Relaxed structures from a DFT study of Ba on Al's site in Ga3AlAs4 (P-43m)

They can include metastable forms and reference structures, such as a clean host or a free molecule. Learned potentials proposed many of the starting structures, and made any amorphous part.

A periodic cell (Al5As24BaGa18, charge -1), relaxed in r2SCAN with forces of up to 0.12 eV/Å left:
48
Lattice="-5.6712 -5.6712 5.6712 -5.6712 5.6712 5.6712 -5.6712 0 -11.3425" pbc="T T T"
Ga -8.48 -0.129 -8.506
As -7.058 1.339 -7.126
As -9.79 4.054 -7.128
As -9.92 -1.463 -7.031
Al -11.313 -0.014 -5.663
Al -5.659 -0.043 -5.742
Ga -8.43 2.742 -5.67
Ga -8.443 -2.851 -5.576
As -4.315 1.4 -4.357
As -12.682 -1.462 -4.261
As -7.015 -1.396 -4.237
As -9.896 1.389 -4.239
As -12.738 4.136 -4.188
As -9.723 -4.169 -4.019
Ga -2.907 -0.041 -2.931
Ga -11.264 -2.838 -2.761
Ga -14.118 -0.124 -2.793
Ga -8.48 -0.016 -2.832
Ga -11.338 2.768 -2.798
As -7.056 1.45 -1.469
As -4.195 -1.462 -1.392
As -9.923 -1.354 -1.362
As -12.752 1.369 -1.364
As -9.882 4.195 -1.411
As -7.061 -4.223 -1.338
Al -5.619 0.052 -0.11
Ga -8.509 -2.796 0.016
Ga -8.47 2.808 0.019
Al -11.333 0.018 0.065
As -7.052 -1.281 1.306
As -12.747 -1.429 1.427
As -4.193 1.334 1.376
As -9.898 1.424 1.457
As -7.044 4.203 1.454
Ga -5.664 -2.711 2.725
Ga -11.298 -2.809 2.809
Ga -5.576 2.742 2.828
Ga -14.092 -0.022 2.929
Ga -8.482 -0.001 2.86
Ga -11.314 2.829 2.87
As -7.82 -3.533 3.514
As -10.007 -1.307 4.292
As -7.061 1.401 4.274
Ba -5.931 -5.132 5.247
Ga -8.585 -2.744 5.689
Al -11.377 0.05 5.754
Ga -8.477 2.774 5.765
As -9.915 1.353 7.176

A periodic cell (Al5As24BaGa18, charge +1), relaxed in r2SCAN with forces of up to 0.17 eV/Å left:
48
Lattice="-5.6712 -5.6712 5.6712 -5.6712 5.6712 5.6712 -5.6712 0 -11.3425" pbc="T T T"
Ga -8.562 -0.022 -8.345
As -7.034 1.414 -7.111
As -9.951 -1.442 -6.967
As -9.913 4.243 -7.021
Al -5.679 -0.035 -5.715
Ga -8.469 2.827 -5.703
Ga -8.465 -2.877 -5.586
Al -11.37 0.011 -5.61
As -9.905 -4.287 -4.267
As -9.851 1.376 -4.267
As -12.74 -1.429 -4.218
As -7.024 -1.425 -4.237
As -13.072 3.721 -3.732
Ga -2.9 -0.008 -3.015
Ga -11.231 -2.851 -2.851
Ga -14.17 -0.075 -2.761
Ga -8.445 -0.018 -2.84
Ga -11.143 2.684 -2.69
As -7.082 -4.208 -1.44
As -9.902 -1.375 -1.423
As -4.169 -1.406 -1.406
As -7.042 1.43 -1.445
As -9.845 4.264 -1.391
As -12.747 1.36 -1.347
Al -5.62 0.044 -0.055
Ga -8.49 -2.796 -0.046
Al -11.313 -0.034 0.048
Ba -1.028 0.03 -0.013
Ga -8.453 2.818 0.001
As -9.968 -4.217 1.314
As -7.053 -1.351 1.339
As -12.75 -1.429 1.421
As -9.877 1.419 1.407
As -4.173 1.387 1.391
As -7.034 4.219 1.422
Ga -5.521 -2.719 2.717
Ga -11.331 -2.817 2.811
Ga -14.157 0.032 2.806
Ga -8.458 0.027 2.818
Ga -11.28 2.823 2.828
Ga -5.541 2.846 2.86
As -7.489 -3.705 3.704
As -9.983 -1.309 4.216
As -7.023 1.413 4.239
Ga -8.6 -2.65 5.675
Al -11.426 0.027 5.652
Ga -8.545 2.671 5.673
As -9.945 1.308 7.108

A periodic cell (Al5As24BaGa18, charge +3, atomic moments summing to 1 μB), relaxed in r2SCAN:
48
Lattice="-5.6712 -5.6712 5.6712 -5.6712 5.6712 5.6712 -5.6712 0 -11.3425" pbc="T T T"
Ga -8.62 -0.092 -8.246
As -7.026 1.368 -7.14
As -9.927 4.254 -6.975
Ga -8.421 2.835 -5.762
Al -5.626 -0.021 -5.728
Ga -8.516 -2.773 -5.634
As -6.979 -1.435 -4.282
As -9.751 1.322 -4.343
As -9.793 -4.21 -4.195
As -13.062 3.408 -3.437
Ga -2.882 -0.057 -2.961
Ga -11.349 -2.831 -2.888
Ga -8.379 -0.047 -2.87
Ga -10.809 2.838 -2.874
As -12.945 1.589 -1.644
As -7.071 -4.193 -1.452
As -9.895 -1.391 -1.508
As -7.016 1.452 -1.501
As -9.728 4.293 -1.358
As -4.149 -1.442 -1.347
Ga -8.506 -2.802 -0.051
Al -5.632 0.047 -0.075
Al -11.246 0.074 -0.105
Ga -8.389 2.785 0.013
Ba -1.017 -0.112 0.245
As -9.928 -4.24 1.33
As -12.708 -1.352 1.273
As -7.091 -1.326 1.308
As -4.185 1.331 1.432
As -9.884 1.44 1.373
As -7.024 4.196 1.441
Ga -11.311 -2.785 2.732
Ga -5.634 -2.711 2.697
Ga -14.059 -0.006 2.794
Ga -8.497 0.006 2.803
Ga -11.258 2.832 2.834
Ga -5.572 2.833 2.889
As -7.472 -3.802 3.801
As -9.985 -1.352 4.203
As -7.07 1.414 4.231
As -4.417 -1.447 4.392
Al -11.46 -0.031 5.617
Ga -8.626 -2.712 5.694
Al -5.757 0.045 5.735
Ga -8.59 2.555 5.742
As -7.138 -1.401 7.106
As -10.087 1.281 7.104
Ga -8.649 -0.099 8.514

A periodic cell (Al5As24BaGa18, atomic moments summing to 0.5 μB), relaxed in r2SCAN with forces of up to 0.21 eV/Å left:
48
Lattice="-5.6712 -5.6712 5.6712 -5.6712 5.6712 5.6712 -5.6712 0 -11.3425" pbc="T T T"
Ga -8.576 -0.029 -8.378
As -7.047 1.406 -7.13
As -9.956 -1.434 -6.971
As -9.886 4.223 -7.044
Al -5.681 -0.024 -5.729
Ga -8.461 2.814 -5.701
Ga -8.449 -2.869 -5.61
Al -11.369 0.007 -5.61
As -9.863 1.386 -4.261
As -9.862 -4.259 -4.243
As -12.739 -1.43 -4.218
As -7.022 -1.418 -4.246
As -13.141 3.707 -3.726
Ga -2.895 -0.003 -2.992
Ga -11.229 -2.843 -2.842
Ga -14.154 -0.06 -2.766
Ga -8.452 -0.014 -2.842
Ga -11.2 2.7 -2.712
As -7.046 1.441 -1.456
As -7.078 -4.208 -1.428
As -9.895 -1.378 -1.409
As -4.175 -1.41 -1.411
As -9.861 4.254 -1.403
As -12.715 1.34 -1.33
Al -5.623 0.055 -0.075
Ga -8.474 -2.79 -0.022
Ba -0.922 0.06 0
Ga -8.466 2.817 -0.002
Al -11.315 -0.049 0.066
As -9.966 -4.232 1.306
As -7.02 -1.332 1.329
As -12.745 -1.444 1.436
As -9.88 1.409 1.415
As -4.184 1.394 1.379
As -7.049 4.215 1.422
Ga -5.549 -2.734 2.737
Ga -11.309 -2.825 2.816
Ga -14.146 0.027 2.825
Ga -8.448 0.01 2.818
Ga -11.281 2.828 2.829
Ga -5.552 2.837 2.852
As -7.553 -3.678 3.673
As -9.983 -1.309 4.231
As -7.033 1.414 4.246
Ga -8.584 -2.674 5.667
Al -11.426 0.022 5.666
Ga -8.552 2.687 5.681
As -9.956 1.307 7.11

A periodic cell (Al5As24BaGa18, charge +2, atomic moments summing to 0.5 μB), relaxed in r2SCAN with forces of up to 0.17 eV/Å left:
48
Lattice="-5.6712 -5.6712 5.6712 -5.6712 5.6712 5.6712 -5.6712 0 -11.3425" pbc="T T T"
Ga -8.588 -0.091 -8.23
As -7 1.393 -7.141
As -9.963 4.225 -6.985
As -10.068 -1.441 -6.934
Ga -8.422 2.84 -5.774
Al -5.643 -0.034 -5.726
Ga -8.553 -2.81 -5.567
As -9.93 -4.292 -4.3
As -6.985 -1.447 -4.267
As -9.748 1.322 -4.341
As -12.797 -1.418 -4.203
As -13.058 3.401 -3.428
Ga -2.881 -0.053 -2.965
Ga -11.252 -2.839 -2.897
Ga -8.377 -0.045 -2.861
Ga -10.805 2.828 -2.853
As -12.953 1.591 -1.616
As -7.076 -4.188 -1.463
As -9.893 -1.372 -1.486
As -7.007 1.461 -1.507
As -9.716 4.314 -1.365
As -4.149 -1.448 -1.347
Ga -8.495 -2.79 -0.05
Al -11.255 0.082 -0.102
Al -5.619 0.057 -0.08
Ga -8.392 2.792 0.004
Ba -1.064 -0.141 0.201
As -9.933 -4.235 1.32
As -12.728 -1.327 1.285
As -7.075 -1.32 1.307
As -4.161 1.319 1.433
As -9.874 1.434 1.374
As -7.024 4.193 1.433
Ga -11.31 -2.763 2.722
Ga -5.608 -2.698 2.702
Ga -8.482 0.003 2.809
Ga -14.117 0.081 2.754
Ga -11.25 2.823 2.832
Ga -5.543 2.818 2.869
As -7.47 -3.784 3.782
As -9.982 -1.341 4.212
As -7.062 1.412 4.236
Al -11.476 -0.014 5.613
Ga -8.607 -2.708 5.697
Al -5.767 0.033 5.752
Ga -8.587 2.55 5.753
As -10.086 1.268 7.112
Ga -8.645 -0.116 8.53

A periodic cell (Al5As24BaGa18, charge +2, atomic moments summing to 0.5 μB), relaxed in r2SCAN with forces of up to 0.14 eV/Å left:
48
Lattice="-5.6712 -5.6712 5.6712 -5.6712 5.6712 5.6712 -5.6712 0 -11.3425" pbc="T T T"
As -7.083 1.333 -7.18
As -9.906 -1.556 -7.005
Al -5.606 0.043 -5.775
Ga -8.551 2.747 -5.789
Ga -8.239 -2.788 -5.603
Ba -11.249 -4.749 -5.389
As -12.677 -1.515 -4.252
As -6.947 -1.274 -4.26
As -9.918 1.353 -4.291
As -9.07 -3.959 -3.414
Ga -2.902 -0.167 -2.952
Ga -5.577 -2.731 -2.88
Ga -8.486 0.02 -2.861
Ga -11.422 2.685 -2.88
Ga -5.626 2.734 -2.865
Ga -11.264 -2.737 -2.58
As -7.256 -4.038 -1.614
As -4.209 -1.452 -1.368
As -12.829 1.303 -1.426
As -7.064 1.39 -1.439
As -10.011 4.041 -1.362
As -9.892 -1.251 -1.298
Al -5.631 0.021 -0.043
Ga -8.503 2.709 0.02
Ga -8.517 -2.726 0.056
Al -11.388 0.056 0.075
As -9.885 -4.275 1.335
As -12.678 -1.608 1.308
As -7.039 -1.359 1.395
As -4.224 1.335 1.442
As -7.09 4.161 1.366
As -9.93 1.389 1.478
Ga -5.604 -2.832 2.724
Ga -14.221 -0.567 2.779
Ga -2.811 -0.201 2.794
Ga -5.634 2.778 2.839
Ga -8.497 -0.034 2.852
As -7.529 -3.933 3.778
As -9.995 -1.41 4.209
As -7.077 1.35 4.237
As -4.329 4.209 4.278
Al -11.487 -0.053 5.568
Ga -8.625 -2.799 5.703
Al -5.664 -0.055 5.653
Ga -8.484 2.731 5.679
As -9.99 1.314 6.994
As -7.079 4.108 7.054
Ga -8.585 -0.17 8.488

A periodic cell (Al5As24BaGa18, charge -1), relaxed in r2SCAN with forces of up to 0.12 eV/Å left:
48
Lattice="-5.6712 -5.6712 5.6712 -5.6712 5.6712 5.6712 -5.6712 0 -11.3425" pbc="T T T"
Ga -8.486 -0.142 -8.479
As -7.063 1.334 -7.109
As -9.818 4.076 -7.088
As -9.925 -1.47 -7.007
Al -5.667 -0.053 -5.724
Ga -8.442 2.743 -5.66
Ga -8.449 -2.865 -5.564
Al -11.32 -0.023 -5.639
As -4.317 1.388 -4.344
As -12.692 -1.464 -4.236
As -7.017 -1.413 -4.221
As -9.893 1.376 -4.222
As -12.765 4.067 -4.122
As -9.738 -4.192 -4.031
Ga -2.907 -0.05 -2.916
Ga -11.262 -2.85 -2.752
Ga -14.133 -0.133 -2.765
Ga -8.48 -0.031 -2.818
Ga -11.331 2.726 -2.754
As -4.189 -1.474 -1.368
As -7.059 1.432 -1.449
As -9.886 4.182 -1.389
As -7.069 -4.23 -1.334
As -9.922 -1.369 -1.348
As -12.756 1.342 -1.332
Al -5.617 0.04 -0.088
Ga -8.506 -2.804 0.031
Ga -8.471 2.796 0.036
Al -11.334 -0.007 0.088
As -7.041 -1.301 1.327
As -12.752 -1.448 1.447
As -4.189 1.328 1.393
As -9.897 1.408 1.47
As -7.045 4.19 1.471
Ga -11.307 -2.829 2.828
Ga -5.661 -2.741 2.766
Ga -14.104 -0.032 2.934
Ga -8.479 -0.019 2.868
Ga -5.569 2.74 2.853
Ga -11.307 2.818 2.885
As -7.83 -3.537 3.527
As -10.018 -1.313 4.302
As -7.062 1.386 4.287
Ba -6.045 -5.183 5.327
Ga -8.593 -2.735 5.703
Al -11.393 0.039 5.764
Ga -8.488 2.739 5.788
As -9.931 1.33 7.196

A periodic cell (Al5As24BaGa18, charge -1), relaxed in r2SCAN with forces of up to 0.15 eV/Å left:
48
Lattice="-5.6712 -5.6712 5.6712 -5.6712 5.6712 5.6712 -5.6712 0 -11.3425" pbc="T T T"
Ba -6.28 0.019 -10.66
As -7.814 -2.122 -9.184
As -7.071 1.457 -7.138
As -10 4.294 -7.007
As -10.059 -1.393 -6.932
Ga -8.408 -2.739 -5.655
Al -5.649 0.08 -5.723
Ga -8.522 2.879 -5.732
Al -11.437 0.056 -5.566
As -7.002 -1.306 -4.263
As -9.913 1.453 -4.252
As -12.807 -1.393 -4.193
As -9.667 -4.025 -4.108
Ga -2.866 0.096 -2.923
Ga -5.638 -2.768 -2.829
Ga -11.238 -2.722 -2.804
Ga -8.486 0.047 -2.849
Ga -14.242 -0.014 -2.732
Ga -11.318 2.77 -2.74
As -7.014 -4.192 -1.367
As -9.892 -1.307 -1.354
As -4.219 -1.337 -1.431
As -7.083 1.479 -1.438
As -9.903 4.314 -1.436
As -12.73 1.352 -1.302
Ga -8.459 -2.762 -0.008
Al -5.657 0.079 -0.042
Ga -8.521 2.869 -0.013
Al -11.332 -0.005 0.116
As -9.938 -4.171 1.337
As -12.778 -1.42 1.446
As -7.057 -1.3 1.37
As -9.911 1.463 1.443
As -4.232 1.454 1.384
As -7.118 4.25 1.428
Ga -11.332 -2.802 2.819
Ga -5.663 -2.745 2.766
Ga -8.481 0.053 2.845
Ga -14.091 0.091 2.881
Ga -5.612 2.89 2.854
Ga -3.027 0.016 3.006
As -7.197 -4.054 4.017
As -9.967 -1.337 4.233
As -7.078 1.472 4.264
Ga -8.518 -2.749 5.586
Al -11.392 -0.016 5.705
Ga -8.592 2.788 5.666
As -9.996 1.35 7.108

A periodic cell (Al11As48BaGa36, charge -1), relaxed in r2SCAN with forces of up to 0.12 eV/Å left:
96
Lattice="5.6712 11.3425 5.6712 5.6712 5.6712 -11.3425 -5.6712 11.3425 -5.6712" pbc="T T T"
As 1.541 18.514 -15.45
Ga 2.847 22.702 -14.163
Ga 2.862 17.015 -14.144
As 4.252 12.756 -12.755
As 1.42 15.587 -12.752
Ga 2.723 8.631 -11.349
Al 5.668 11.336 -11.339
Al -0.06 11.429 -11.338
Ga 2.825 14.167 -11.331
Al 0.002 17.012 -11.343
Ga 2.835 19.865 -11.339
As 4.278 9.904 -9.91
As 1.412 12.755 -9.909
As -1.414 15.595 -9.917
As 4.255 15.585 -9.928
As 1.417 18.434 -9.926
As 4.246 21.295 -9.931
As 7.087 24.122 -9.921
Ga 0.024 8.527 -8.545
Ga 2.843 11.328 -8.505
Ga -0.007 14.164 -8.492
Ga 5.683 14.183 -8.495
Ga 2.845 17.014 -8.513
Ga 5.665 19.872 -8.523
Ga 2.819 22.699 -8.503
Ga 8.493 22.697 -8.518
Ga 5.646 25.504 -8.478
Ga 5.74 8.527 -8.447
As 9.145 19.223 -7.866
As 4.26 7.086 -7.091
As 1.421 9.924 -7.082
As -1.431 12.752 -7.073
As 4.249 12.763 -7.089
As 1.421 15.59 -7.101
As 7.112 15.591 -7.072
As 4.263 18.437 -7.097
As 1.407 21.28 -7.083
As 6.974 21.397 -7.089
As 4.198 24.129 -7.063
As 7.089 9.989 -7.032
Al 0.025 5.748 -5.739
Ga 2.844 8.498 -5.669
Al -0.005 11.337 -5.665
Ga 2.836 14.181 -5.67
Al 0.027 17.024 -5.703
Al 5.688 17.025 -5.679
Ga 2.852 19.866 -5.684
Ga 2.803 2.849 -5.644
Al 5.647 11.365 -5.64
Ga -2.793 14.192 -5.588
Ga 8.51 14.163 -5.6
As 1.427 7.085 -4.251
As 1.413 12.762 -4.251
As 4.262 15.607 -4.265
As -1.369 15.656 -4.253
As 1.444 18.412 -4.31
As 7.121 18.418 -4.253
As 4.294 21.28 -4.297
As -1.412 9.915 -4.243
As 4.244 9.928 -4.249
As 7.047 12.757 -4.23
As 9.901 15.521 -4.177
Ga 2.843 17.026 -2.853
Ga 2.833 5.656 -2.823
Ga 0.006 8.495 -2.835
Ga 5.67 8.512 -2.835
Ga 2.829 11.345 -2.824
Ga 0.001 14.195 -2.835
Ga 5.664 14.197 -2.82
Ga 8.52 16.949 -2.818
Ga 0.072 19.809 -2.848
Ga 2.869 22.602 -2.828
As 4.299 18.444 -1.479
As 1.545 21.12 -1.472
As 1.421 4.232 -1.39
As 4.251 7.091 -1.42
As 1.416 9.913 -1.414
As -1.415 12.775 -1.414
As 4.248 12.767 -1.408
As 1.412 15.624 -1.426
As 7.066 15.604 -1.386
As -1.417 18.458 -1.416
Al -0.053 11.322 -0.053
Ga 2.848 8.512 0.017
Al 5.665 11.354 0.017
Ga 2.818 14.199 -0.009
Al -0.002 17.043 -0.003
Ga 2.892 19.798 -0.011
As 1.311 12.756 1.312
As 4.249 15.733 1.293
As 1.417 7.088 1.419
As 4.277 9.92 1.444
As 7.091 12.74 1.457
Ga 2.737 11.353 2.738
Ga 5.656 14.316 2.707
Ba 5.295 11.863 5.173

A periodic cell (Al11As48BaGa36, charge +1), relaxed in r2SCAN:
96
Lattice="5.6712 11.3425 5.6712 5.6712 5.6712 -11.3425 -5.6712 11.3425 -5.6712" pbc="T T T"
Ga 2.84 11.381 -14.162
Ga 2.849 22.689 -14.162
Ga 0.15 14.049 -14.025
As 4.231 18.445 -12.774
As 4.266 12.773 -12.742
As 1.463 15.624 -12.721
Ga 2.758 8.683 -11.351
Al 5.611 17.002 -11.385
Al -0.029 11.351 -11.255
Ga -2.824 14.18 -11.305
Ga 2.857 14.179 -11.309
Al 0.008 17.012 -11.32
Ga 2.822 19.853 -11.345
Al 5.67 22.689 -11.327
As 6.982 18.474 -10.004
As 4.289 9.937 -9.91
As 1.424 12.77 -9.9
As -1.404 15.603 -9.908
As 4.269 15.603 -9.895
As 1.423 18.436 -9.911
As 4.233 21.282 -9.927
Ga 0.038 8.507 -8.492
Ga 5.76 8.488 -8.524
Ga 2.851 11.352 -8.497
Ga 0 14.175 -8.478
Ga 5.7 14.183 -8.494
Ga 2.835 17.015 -8.49
Ga 0.004 19.852 -8.496
Ga 5.627 19.867 -8.501
Ga 2.822 22.661 -8.48
Ga -2.822 11.293 -8.446
Ga 2.754 5.664 -8.331
As 4.285 7.098 -7.078
As 1.434 9.937 -7.075
As 7.082 9.949 -7.07
As -1.411 12.76 -7.067
As 4.265 12.777 -7.077
As 1.415 15.604 -7.077
As 7.139 15.63 -7.057
As 4.256 18.434 -7.072
As 1.412 21.261 -7.06
As 6.994 21.366 -7.108
As 4.234 24.055 -7.021
Ga 2.832 8.498 -5.667
Ga -2.825 8.562 -5.709
Al 5.612 11.299 -5.67
Al 0.007 11.351 -5.656
Ga 2.832 14.185 -5.666
Al 0.002 17.018 -5.665
Al 5.674 17.021 -5.659
Ba 10.307 17.014 -5.675
Al -0.031 5.739 -5.646
Ga 8.411 14.021 -5.638
Ga -2.823 14.152 -5.609
Ga 2.839 19.847 -5.647
As -4.275 12.729 -4.299
As 4.255 15.606 -4.251
As 1.414 18.426 -4.258
As 7.147 18.415 -4.268
As 1.423 7.093 -4.234
As -1.41 9.94 -4.247
As 4.228 9.903 -4.232
As 6.983 12.679 -4.2
As 1.423 12.77 -4.241
As -1.403 15.614 -4.242
As 4.263 21.242 -4.22
As 9.545 15.065 -3.701
Ga 0.174 2.977 -2.953
Ga -2.855 11.387 -2.877
Ga 2.861 5.689 -2.821
Ga -0.002 8.52 -2.835
Ga 2.816 11.336 -2.825
Ga 0.001 14.189 -2.828
Ga 5.627 14.182 -2.813
Ga 2.841 17.033 -2.838
Ga 0.091 19.881 -2.798
As 1.47 4.285 -1.376
As 4.266 7.104 -1.402
As 1.407 9.925 -1.402
As 4.229 12.755 -1.402
As 1.417 15.623 -1.421
As -1.393 18.448 -1.408
As 4.26 18.449 -1.426
As 1.406 21.317 -1.362
As 6.997 15.568 -1.312
Al 0.012 5.691 0.008
Ga 2.846 8.52 0.01
Al 5.669 11.359 0.004
Ga 2.816 14.196 -0.018
As 1.438 7.098 1.431
As 4.284 9.929 1.43
As 7.133 12.724 1.424
As 4.221 15.646 1.392
As 1.455 18.432 1.389
Ga 2.75 11.372 2.673
As 3.885 13.317 3.715

A periodic cell (Al11As48BaGa36, atomic moments summing to 0.5 μB), relaxed in r2SCAN:
96
Lattice="5.6712 11.3425 5.6712 5.6712 5.6712 -11.3425 -5.6712 11.3425 -5.6712" pbc="T T T"
Ga 2.833 11.366 -14.177
Ga 0.098 14.066 -14.051
As 1.45 15.623 -12.746
Ga 2.75 8.667 -11.36
Al 5.609 17.015 -11.399
Ga 2.828 19.868 -11.353
Al -0.038 11.356 -11.267
Ga 2.85 14.188 -11.329
Al 0.004 17.018 -11.341
Al 5.671 22.702 -11.337
As 6.984 18.463 -10.018
As 4.282 9.935 -9.922
As 1.425 12.774 -9.916
As -1.412 15.61 -9.924
As 4.265 15.607 -9.912
As 1.422 18.442 -9.928
As 4.238 21.292 -9.931
Ga 0.029 8.515 -8.511
Ga 5.758 8.499 -8.527
Ga -2.819 11.308 -8.479
Ga 2.85 11.354 -8.511
Ga -0.001 14.182 -8.502
Ga 5.697 14.189 -8.502
Ga 2.838 17.023 -8.505
Ga 5.646 19.875 -8.513
Ga 2.828 22.685 -8.485
Ga 2.748 5.66 -8.365
As 4.277 7.101 -7.098
As 1.43 9.94 -7.09
As 7.082 9.96 -7.077
As -1.414 12.771 -7.085
As 4.26 12.778 -7.09
As 1.415 15.607 -7.094
As 7.129 15.625 -7.071
As 4.259 18.441 -7.088
As 1.41 21.271 -7.075
As 6.991 21.373 -7.1
As 4.24 24.059 -7.01
Ga 2.832 2.849 -5.657
Al -0.046 5.752 -5.669
Ga -2.822 8.546 -5.717
Ga 2.83 8.499 -5.68
Al 5.606 11.303 -5.673
Al 0.002 11.356 -5.674
Ga 2.833 14.189 -5.675
Al 0.003 17.025 -5.684
Al 5.674 17.026 -5.671
Ba 10.42 17.024 -5.693
Ga 2.84 19.855 -5.666
Ga 8.409 14.039 -5.646
Ga -2.821 14.182 -5.634
As 1.413 7.101 -4.253
As -1.413 9.942 -4.261
As -4.241 12.763 -4.293
As 1.419 12.772 -4.253
As -1.399 15.628 -4.257
As 4.256 15.608 -4.261
As 1.416 18.428 -4.28
As 7.134 18.425 -4.273
As 4.221 9.905 -4.244
As 6.982 12.679 -4.223
As 4.265 21.246 -4.238
As 9.491 15.059 -3.709
Ga 0.102 2.965 -2.954
Ga -2.851 11.39 -2.879
Ga 2.838 17.036 -2.851
Ga 2.845 5.691 -2.837
Ga -0.003 8.525 -2.843
Ga 5.674 8.513 -2.836
Ga 2.821 11.347 -2.83
Ga 0 14.198 -2.839
Ga 5.644 14.187 -2.821
Ga -2.82 17.029 -2.829
Ga 0.088 19.877 -2.819
As 4.262 18.459 -1.451
As 1.448 4.28 -1.402
As -1.413 7.102 -1.416
As 4.257 7.106 -1.418
As 1.407 9.932 -1.412
As -1.441 12.782 -1.444
As 4.234 12.767 -1.408
As 1.416 15.626 -1.427
As -1.396 18.458 -1.419
As 1.441 21.296 -1.402
As 6.991 15.596 -1.323
Al 0.006 5.69 -0.007
Ga 2.845 8.524 0.003
Al 5.668 11.363 0.002
Ga 2.822 14.208 -0.01
As 1.43 7.099 1.419
As 4.277 9.933 1.425
As 7.118 12.745 1.418
As 4.237 15.678 1.364
As 1.446 18.443 1.392
Ga 2.743 11.375 2.684
As 3.811 13.325 3.701

A periodic cell (Al11As48BaGa36, charge -1), relaxed in r2SCAN:
96
Lattice="5.6712 11.3425 5.6712 5.6712 5.6712 -11.3425 -5.6712 11.3425 -5.6712" pbc="T T T"
Ga 2.855 17.022 -14.156
Ga -0.014 14.142 -14.129
As 4.253 12.764 -12.758
As 1.42 15.596 -12.754
Ga 2.719 8.638 -11.353
Al 5.667 11.341 -11.344
Al -0.068 11.425 -11.326
Ga 2.828 14.173 -11.334
Al -0.002 17.012 -11.345
Ga 2.831 19.867 -11.343
As 4.268 9.919 -9.917
As 1.41 12.767 -9.915
As -1.42 15.602 -9.918
As 4.25 15.592 -9.926
As 1.412 18.439 -9.932
As 4.238 21.301 -9.933
Ga 0.02 8.526 -8.539
Ga 5.74 8.529 -8.466
Ga 2.842 11.34 -8.506
Ga -0.007 14.172 -8.495
Ga 5.684 14.185 -8.496
Ga 2.844 17.023 -8.514
Ga 5.661 19.876 -8.525
Ga 2.813 22.703 -8.503
As 9.15 19.209 -7.86
As 4.266 7.093 -7.096
As 1.422 9.931 -7.089
As -1.427 12.764 -7.077
As 4.249 12.771 -7.089
As 1.421 15.603 -7.104
As 7.109 15.598 -7.073
As 4.266 18.442 -7.097
As 1.404 21.284 -7.085
As 6.97 21.403 -7.091
As 4.19 24.127 -7.057
As 7.088 9.99 -7.048
Ba 10.883 17.468 -6.109
Al 0.012 5.757 -5.739
Ga -2.795 8.478 -5.685
Ga 2.845 8.501 -5.675
Al -0.005 11.342 -5.671
Ga 2.833 14.186 -5.671
Al 0.023 17.028 -5.7
Al 5.687 17.027 -5.677
Ga 2.85 19.868 -5.684
Ga 2.798 2.856 -5.648
Al 5.64 11.356 -5.647
Ga -2.796 14.201 -5.602
Ga 8.499 14.155 -5.6
As 1.425 7.096 -4.26
As 1.409 12.769 -4.259
As 4.256 15.613 -4.266
As -1.378 15.661 -4.253
As 1.434 18.428 -4.308
As 7.121 18.422 -4.253
As 4.28 21.281 -4.284
As -1.415 9.926 -4.25
As 4.237 9.931 -4.248
As 7.033 12.754 -4.236
As -4.138 12.843 -4.139
As 9.873 15.481 -4.132
Ga -0.014 2.963 -2.947
Ga 2.837 17.032 -2.857
Ga 2.832 5.668 -2.827
Ga 0.004 8.502 -2.841
Ga 5.67 8.514 -2.837
Ga 2.826 11.352 -2.826
Ga -0.003 14.196 -2.839
Ga 5.657 14.196 -2.82
Ga 8.514 16.952 -2.804
Ga 0.07 19.829 -2.84
Ga 2.86 22.627 -2.829
As 4.278 18.46 -1.479
As 1.529 21.165 -1.464
As 1.423 4.247 -1.401
As 4.252 7.099 -1.422
As 1.414 9.92 -1.421
As -1.421 12.78 -1.42
As 4.243 12.771 -1.406
As 1.409 15.63 -1.432
As 7.054 15.61 -1.389
As -1.412 18.465 -1.411
Al -0.059 11.323 -0.058
Ga 2.845 8.514 0.013
Al 5.662 11.355 0.016
Ga 2.817 14.206 -0.008
Al -0.001 17.041 0
As 1.303 12.767 1.303
As 4.253 15.732 1.3
As 1.413 7.095 1.414
As 4.268 9.926 1.438
As 7.084 12.753 1.448
As 1.417 18.452 1.418
Ga 2.724 11.355 2.724
Ga 2.847 5.7 2.849
Ga 2.825 17.028 2.824
